Simulation summary

antipolar orthorhombic Hf0.5Zr0.5O2 (space group Pbca) in which vanadium substitutes for 12.5% of the cations and nitrogen for 6.25% of the anions (stress-free, one quasi-random Hf14Zr14V4O60N4 cell) was studied in PBEsol (remark: not checked against measurements), where its energy relative to the polar Pca21 phase equals 17.2 meV per formula unit. antipolar orthorhombic (Pbca) Hf0.5Zr0.5O2 with Be on 3.12% of the cation sites and compensating vacancies on 1.56% of the O sites (stress-free, one quasi-random Zr16Hf15BeO63 cell) was studied in r2SCAN+rVV10 (remark: not checked against measurements), where its energy relative to the polar Pca21 phase equals -6.7 meV per formula unit. calcium-doped HfO2, antipolar orthorhombic phase (Pbca), 9.38% of cation sites doped, 4.69% of oxygen sites vacant as compensation (stress-free, one quasi-random Hf29Ca3O61 cell) was studied in r2SCAN+rVV10 (remark: not checked against measurements; the polar phase is strongly distorted; a more distorted form of the stress-free polar phase is lower), where its energy relative to the polar Pca21 phase equals -15.8 meV per formula unit. P42/nmc-phase ZrO2 with 3.12% Ca cation substitution, charge-compensated by vacancies on 1.56% of O sites, plus uncompensated vacancies on another 1.56% of O sites (stress-free, one quasi-random Zr31CaO62 cell) was studied in r2SCAN+rVV10 (remark: this method missed its lab check), where its energy relative to the polar Pca21 phase equals 10.7 meV per formula unit. Within HSE06 on r2SCAN+rVV10 geometries, tetragonal (P42/nmc) ZrO2 with Sc on 12.5% of the cation sites and F on 6.25% of the anion sites (stress-free, one quasi-random Zr28Sc4O60F4 cell) (remark: the same calculation in r2SCAN+rVV10 missed its lab check) is found to have an energy relative to the polar Pca21 phase of 36.9 meV per formula unit. Within PBEsol, co-substituted orthorhombic HfO2 (space group Pbcn, No. 60) with cation-site occupancies of 6.25% La and 6.25% Al and 3.12% of the O sublattice unoccupied to balance the charge (stress-free, one quasi-random Hf28La2Al2O62 cell) (remark: not checked against measurements; the polar phase is strongly distorted) is found to have an energy relative to the polar Pca21 phase of 51.9 meV per formula unit. Within PBEsol, Al-doped monoclinic ZrO2 (P21/c) with Al on 12.5% of cation sites and charge-compensating vacancies on 3.12% of O sites (stress-free, one quasi-random Zr28Al4O62 cell) (remark: not checked against measurements; the polar phase is strongly distorted) is found to have an energy relative to the polar Pca21 phase of -30.3 meV per formula unit. Within r2SCAN, P42/nmc-phase HfO2 whose cation sites are 3.12% Nb and whose anion sites are 1.56% N (stress-free, one quasi-random Hf31NbO63N cell) (remark: the same calculation in r2SCAN+rVV10 missed its lab check; the tetragonal cell has distorted in this method) is found to have an energy relative to the polar Pca21 phase of 68.7 meV per formula unit. monoclinic ZrO2 of space group P21/c doped with Gd at a 6.25% cation-site fraction and F at a 3.12% anion-site fraction (stress-free, one quasi-random Zr30Gd2O62F2 cell) was studied in PBEsol (remark: not checked against measurements), where its energy relative to the polar Pca21 phase equals -42.0 meV per formula unit. Within r2SCAN+rVV10, antipolar Pbca HfO2 co-doped with 12.5% Y and 6.25% Ge on the cation sublattice and charge-compensated by 3.12% vacancies on the O sublattice (stress-free, one quasi-random Hf26Y4Ge2O62 cell) (remark: not checked against measurements) is found to have an energy relative to the polar Pca21 phase of -2.7 meV per formula unit. antipolar Pbca Hf0.5Zr0.5O2 co-doped with 12.5% Al and 6.25% Si on the cation sublattice and charge-compensated by 3.12% vacancies on the O sublattice (stress-free, one quasi-random Hf13Zr13Al4Si2O62 cell) was studied in HSE06 on r2SCAN+rVV10 geometries (remark: not checked against measurements; the polar phase is strongly distorted), where its energy relative to the polar Pca21 phase equals -13.8 meV per formula unit. the tetragonal (P42/nmc) phase of ZrO2 doped with Be on 6.25% of cation sites, with 3.12% of the O sites vacant for charge compensation (stress-free, one quasi-random Zr30Be2O62 cell) was studied in r2SCAN (remark: the same calculation in r2SCAN+rVV10 missed its lab check), where its energy relative to the polar Pca21 phase equals -31.8 meV per formula unit.